| Crystal | Case | Theory | Remark | Electron affinity (EA) from the bulk conduction band minimum, higher-vacuum-level face [eV] | χ (bulk CBM, lower-E$_{vac}$ side) [eV] |
|---|---|---|---|---|---|
| free-standing β-Ga$_2$O$_3$ (001) slab (C2/m phase) with 3 cation layers | hkl relative to a 12.2 Å × 3.0 Å × 5.8 Å cell, unpassivated | r2SCAN+rVV10 | not checked against measurements; it may have no barrier to the lower form; only metastable; the k-mesh can miss a band edge | 5.36 | 5.26 |